Computed values

| compound | space group | case | method | remark | result |
|---|---|---|---|---|---|
| trigonal GaInY2C2O2 | P3m1 | superlattice with a 1 + 1 repeat | WC | - | theoretical band gap 1.37 eV |
| hexagonal GaAlHgAgO4 | P-6m2 | superlattice with a 2 + 2 repeat | SevenNet-l3i5 (machine-learned potential) | - | formation energy -1.54 eV/atom |
| orthorhombic Ni2BC | Amm2 | superlattice with a 3 + 3 repeat | r2SCAN meta-GGA | - | mean distance from C to its 2 nearest neighbours 1.498 Å |
| orthorhombic InNiCoSb | Pmn21 | - | r2SCAN meta-GGA | - | density 8.689 g/cm³; mean distance to the nearest neighbour 2.525 Å; lattice constant a 3.862 Å; lattice constant b 5.181 Å; lattice constant c 6.765 Å; mean distance from Sb to its 6 nearest neighbours 2.567 Å |
| tetragonal CoCrTi2 | P4/mmm | - | HSE06 hybrid DFT | - | density of states within about 0.4 eV of the Fermi level 0.623 states/eV per atom |
| tetragonal FeAlCu2S4 | I-4 | - | PBEsol+DMFT | - | largest lasting moment of a d shell in the paramagnet 3.182 μB; largest instantaneous moment of a d shell 3.290 μB |
| orthorhombic Ni3PtFeMn | Pmmm | superlattice with a 2 + 2 repeat | PET-OMat-S (machine-learned potential) | - | volume 12.3 Å³/atom |
| monoclinic SnGeS2 | P21/c | superlattice with a 2 + 2 repeat | rev-vdW-DF2 | doubtful | hole mass (harmonic mean over directions) 0.322 m_e |
| tetragonal Ni2Co2ZrMg | P-4m2 | superlattice with a 2 + 2 repeat | HSE06 hybrid DFT | doubtful: it includes the strain energy of another functional's geometry | formation energy -0.24 eV/atom |
| cubic antiperovskite Sr3SiO | Pm-3m | - | DFT (PBEsol) | - | formation energy -1.37 eV/atom |
| monoclinic Sn3In3Ni4 | P2/m | superlattice with a 1 + 1 repeat | PET-OMat-S (machine-learned potential) | - | volume 18.5 Å³/atom |
| orthorhombic AuHgCuLa | Amm2 | superlattice with a 1 + 1 repeat | r²SCAN+SOC | - | density of states within about 0.4 eV of the Fermi level 0.522 states/eV per atom |
| Sr2MgZnP2F2 | P-4m2 | 1 + 1 superlattice | DFT (PBEsol) | - | formation energy -2.01 eV/atom |
| hexagonal Ga2Gd | P6/mmm | - | DFT (PBEsol) | - | net magnetic moment 2.38 μB/atom |
| purple plague (Al2Au) | Fm-3m | - | optPBE-vdW | - | density of states within about 0.4 eV of the Fermi level 0.307 states/eV per atom |
| MgSiO3 post-perovskite | Cmcm | - | DFT-LDA | - | mean electron effective mass 0.39 m_e |
| ScCoC2 | Amm2 | - | DFT (PBEsol) | - | lattice constant a 3.204 Å; lattice constant b 4.424 Å; lattice constant c 5.759 Å; density 5.205 g/cm³; mean distance to the nearest neighbour 1.769 Å; mean distance from C to its nearest neighbour 1.372 Å |
| monoclinic SiGeS2Se2 | C2/m | superlattice with a 1 + 1 repeat | r²SCAN+D3(BJ) | - | volume 26.8 Å³/atom |
| hexagonal InAu3Cu3Ag | P-6m2 | superlattice with a 1 + 1 repeat | r2SCAN meta-GGA | - | density 13.07 g/cm³; mean distance to the nearest neighbour 2.772 Å; lattice constant a 5.739 Å; lattice constant c 4.471 Å; mean distance from Cu to its 12 nearest neighbours 2.822 Å; mean distance from Au to its 12 nearest neighbours 2.824 Å |
| hexagonal RuTaSi | P-6m2 | - | DFT (PBEsol) | - | density of states within about 0.4 eV of the Fermi level 0.539 states/eV per atom |
| NiIr2Si2 | P-3m1 | - | r²SCAN+rVV10 | - | volume 13.3 Å³/atom |
| monoclinic Zn2Mg2S2SeTe | Pm | superlattice with a 2 + 2 repeat | PET-OMat-S (machine-learned potential) | - | shear modulus (Hill average) 20.50 GPa; Young's modulus (Hill average) 54.18 GPa; Poisson's ratio (Hill average) 0.321; longitudinal speed of sound in a polycrystal 4.554 km/s; transverse speed of sound in a polycrystal 2.337 km/s; elastic Debye temperature 266.9 K |
| hexagonal IrRuFe6 | P-6m2 | superlattice with a 1 + 1 repeat | DFT (PBEsol) | - | volume 10.8 Å³/atom |
| tetragonal PdNiB | P4/nbm | superlattice with a 2 + 2 repeat | DFT (PBEsol) | - | volume 10.1 Å³/atom |
| tetragonal BiY2O2 | I4/mmm | - | mBEEF | doubtful: it includes the strain energy of another functional's geometry | formation energy -2.96 eV/atom |
| cubic ZnMg3Se4 | P-43m | - | mBJ | - | mean electron effective mass 0.25 m_e |
| tetragonal GaAlCo4Nb2 | P4/mmm | superlattice with a 1 + 1 repeat | DFT (PBEsol) | - | density 8.447 g/cm³; mean distance to the nearest neighbour 2.546 Å; lattice constant a 4.159 Å; lattice constant c 5.891 Å; mean distance from Ga to its 8 nearest neighbours 2.553 Å; mean distance from Al to its 8 nearest neighbours 2.543 Å |
| Mo2CoCu | Pmm2 | - | HSE06 hybrid DFT | - | theoretical band gap 0.00 eV |
| Hf2ZrTiN2 | P2/m | 2 + 2 superlattice | r2SCAN meta-GGA | - | density 9.660 g/cm³; mean distance to the nearest neighbour 2.217 Å; lattice constant a 5.526 Å; lattice constant b 3.190 Å; lattice constant c 10.22 Å; β of the conventional cell 90.15 ° |
| hexagonal Sn2Ti3Zr3 | P-6m2 | superlattice with a 1 + 1 repeat | WC | - | density of states within about 0.4 eV of the Fermi level 1.183 states/eV per atom |
| orthorhombic SnMg2GeO6 | Amm2 | superlattice with a 2 + 2 repeat | MACE-MPA-0+D3(BJ) (machine-learned potential) | - | volume 10.1 Å³/atom |
| Zr8TeSe2S | Cm | 1 + 1 superlattice | GFN1-xTB (tight binding) | - | volume 26.8 Å³/atom |